DFT results

[r2SCAN+rVV10] adsorbate-free GaAs(110), etch step *AsH2 + *AsH → *As + AsH3(g) (AsH3 forming from AsH2 and a neighbouring AsH; once the site has reacted with 3 HF), 1.35 nm² cell (remark: not checked against measurements; other bonds change too; the initial surface may have a lower form; the reference surface relaxed to a lower form): reaction energy (to the separated products, at the best site found) = 1.23 eV
[HSE06 on r2SCAN geometries] amorphous Ga-Zn-O with Ga:Zn = 1:1, Ga atom (bonded to 5 O and 1 H; to 5 O without the defect; 1.80 Å from the defect) at interstitial H (charge -1; as H on metal; nearest metals Zn at 1.7 Å, Ga at 1.8 Å, Zn at 3.1 Å, Zn at 3.2 Å and Ga at 3.2 Å) (remark: such values missed their lab check; a learned potential made the glass; usually not the lowest form at this charge): C_Q (e²qQ/h) of ⁷¹Ga = -12.6 MHz
[DFT (r2SCAN)] amorphous indium gallium zinc oxide with an atomic ratio of In:Ga:Zn = 1:4:1, O atom (neighbours Ga at 1.92 Å (which has 4 O), Zn at 2.13 Å (4 O), In at 2.14 Å (6 O), In at 2.16 Å (5 O); 3.77 Å from the defect) at an O vacancy holding two H (charge 0; as two H on metals; the missing O was bonded to 2 Ga and 1 Zn; nearest metals Ga at 1.8 Å, Ga at 2.4 Å, Zn at 2.6 Å, Ga at 3.0 Å and Ga at 3.6 Å) (remark: not checked against measurements; a learned potential made the glass; includes a lasting rearrangement of the glass; with the core hole its sign may differ): O 1s binding energy shift without final-state effects, relative to the O average in the defect-free film = 0.53 eV, O 1s binding energy shift in the initial-state approximation, relative to the same atom without the defect = 0.65 eV
[LAK ΔSCF on r2SCAN geometries] amorphous indium gallium zinc oxide with an atomic ratio of In:Ga:Zn = 10:1:1, O atom (neighbours In at 2.12 Å (which has 5 O), Ga at 2.12 Å (5 O), In at 2.24 Å (5 O), In at 2.29 Å (6 O); 2.77 Å from the defect) at interstitial H (charge -1; as H on metal; nearest metals In at 1.8 Å, In at 2.6 Å, In at 2.9 Å, In at 3.0 Å and In at 3.1 Å) (remark: not checked against measurements; a learned potential made the glass; the structure isn't a minimum in HSE06; usually not the lowest form at this charge; without the cell's charged background, about 0.2 eV higher per unit of positive charge): O 1s BE shift vs. mean O BE of the defect-free film = 0.24 eV
[r2SCAN+rVV10] α-cristobalite SiO2(101) with 4.9 single silanols per nm², band of the bend of CH bonded to two C and Hf (mixed with the Si-O stretch of OH bonded to Si; the 4th highest in wavenumber of 5 such; 5 modes per cell) at the reacting site after the step O-Hf(C5H5)2Cl* + H2O → O-Hf(C5H5)2(OH)* + HCl (earlier: HfCp2Cl2 binds at O-H and loses Cl as HCl), 1.6 nm² cell (remark: the product may have lower forms): contribution of the assigned motion to the band = 71 %
[PBEsol at r2SCAN's lattice] baddeleyite-type HfO₂, interstitial nitrogen paired with titanium on the hafnium site, charge +2, C1 symmetry, local vibrational mode: the 2nd highest of 2, an asymmetric O-N-O stretch (remark: its lab check passed, but had no case like this): mode frequency (harmonic) = 942 cm-1
[HISS] oxygen vacancy near the a-SiO₂/β-Ga₂O₃(-201) interface, 1.7 Å into the β-Ga2O3 from interface 2, at a site bonded to 3 Ga (remark: one site in one model; a nearby site is lower; a lower state of another sort isn't counted; not converged with the cell's size; the same calculation in HSE06 missed its lab check): (+2/0) charge transition level above the VBM of β-Ga₂O₃ = 3.67 eV
[rev-vdW-DF2] the reaction Al(CH3)2* → Al(CH3)* + CH3* on Al/Co-terminated CoAl(110) precovered with 14.3 Al per nm², 0.91 nm² cell (remark: this method missed its lab check on clean surfaces' barriers; no saddle, as the path falls straight to the products; the top lies below the separated reactants or products): energy of the highest point on the proposed reaction path with respect to the isolated adsorbed products = 0.98 eV